Computed values

crystal; space group; method; result
RhNb3Te6; P6322; DFT (r2SCAN); states at the Fermi level 0.68 per eV per atom
monoclinic FeNiO₆Y₂; P2₁/c; r2SCAN+U; "resistivity times mean free path along worst axis 65.8 ×10⁻¹⁶ Ω m²; spin polarisation of current 100 %"
HfSnO4; I-4m2; DFT (r2SCAN); bulk modulus 183 GPa
orthorhombic Co₃NdP₂; Pmmn; DFT (r2SCAN); "mean Bader charge (Nd) 1.52 e; mean Bader charge (Co) 0.05 e; mean Bader charge (P) -0.83 e"